Simulation summary

tetragonal HfNi2Si2 in I4/mmm, tetragonal, ε_[001] = -1%, uniaxial by DFT (LDA) -> density of states N(E) averaged over approximately EF ± 0.2 eV 0.489 states/eV per atom, strain energy 0.743 meV atom⁻¹, tension-positive uniaxial stress -1.758 GPa
orthorhombic Sr2Pt2In in Immm, orthorhombic by OFR2 -> density of states N(E) averaged over approximately EF ± 0.2 eV 0.549 states/eV per atom
monoclinic CuSn2 in C2/m, monoclinic by mBEEF -> density of states N(E) averaged over approximately EF ± 0.2 eV 0.350 states/eV per atom
Ir2ZnGe in Fm-3m by SOGGA -> density of states N(E) averaged over approximately EF ± 0.2 eV 0.397 states/eV per atom, Fermi velocity averaged over the Fermi surface 3.654 10⁵ m/s, shear modulus (VRH average) 53.84 GPa, Young's modulus (Voigt–Reuss–Hill average) 151.0 GPa, stiffness matrix element C11 294.9 GPa, stiffness matrix element C12 236.7 GPa
rhombohedral Hg4SiGe3 in R3m, rhombohedral by DFT (LDA) -> density of states N(E) averaged over approximately EF ± 0.2 eV 0.413 states/eV per atom
PtPdSi in F-43m by MS-PBEl -> density of states N(E) averaged over approximately EF ± 0.2 eV 0.452 states/eV per atom, Fermi velocity averaged over the Fermi surface 6.339 10⁵ m/s
cubic Rb2CdF6 in Fm-3m, cubic by r2SCAN+SOC (remark: doubtful: a missing or small moment may come from starting with too little spin, or none) -> density of states N(E) averaged over approximately EF ± 0.2 eV 0.979 states/eV per atom
tetragonal Y3ScCu4 in P4/mmm, tetragonal by DFT-PBEsol -> density of states N(E) averaged over approximately EF ± 0.2 eV 0.619 states/eV per atom, shear modulus (VRH average) 40.34 GPa, Young's modulus (Voigt–Reuss–Hill average) 104.0 GPa, stiffness matrix element C11 131.2 GPa, stiffness matrix element C12 55.16 GPa, stiffness matrix element C13 57.81 GPa